bare m-HfO2(-111) surface, ligand transfer O* + BF3 → O-BF2* + F*, which hands F to a top Hf atom (originally bonded to 6 O), 1.31 nm² supercell by RPBE//r2SCAN+rVV10 (remark: not checked against measurements) -> energy of adsorption before the reaction step (negative if bound) -1.23 eV, ΔE_rxn (separated reactants → product) -0.97 eV
hydroxyl-terminated α-Al2O3(0001), 15.3 bridging OH per nm², reaction O-H* + Si2H6 → O-SiH3* + SiH4 (first ligand exchange), 1.37 nm² supercell by r2SCAN+rVV10 (remark: not checked against measurements) -> energy of adsorption before reaction, with negative values for bound states -0.38 eV, reaction energy with both reactants and products at infinite separation 0.63 eV, energy of reaction from isolated reactants to isolated products, at the best site identified -1.13 eV, reaction energy from separated reactants to adsorbed products, before desorption 0.30 eV, product desorption energy 0.33 eV
amorphous SiO2 with 4.1 OH per nm², reaction O-H* + AlCl3 → O-AlCl2* + HCl (first ligand exchange), 1.45 nm² cell by rev-vdW-DF2//r2SCAN+rVV10 (remark: not checked against measurements; one patch of a glass that a learned potential made) -> energy of adsorption before reaction, with negative values for bound states -1.69 eV, reaction energy with both reactants and products at infinite separation -0.79 eV, energy of reaction from isolated reactants to isolated products, at the best site identified -1.22 eV, reaction energy from separated reactants to adsorbed products, before desorption -1.06 eV, product desorption energy 0.26 eV
H-terminated Si(111) with one H per top-layer Si atom, etch step (*Si)GeBr3 + Br(g) → *Si• + GeBr4(g) (Br• breaking the last Ge-Si back bond, from the Ge side), 1.15 nm² supercell by HSE06-D3(BJ)//r2SCAN+rVV10 with a ωB97M-V cluster correction (remark: not checked against measurements; without the halogen atom's spin-orbit coupling) -> energy of adsorption before the reaction step (negative if bound) -0.19 eV, energy of the separated products relative to the separated reactants -0.05 eV, reaction energy from the separated reactants to the adsorbed products, before desorption -0.60 eV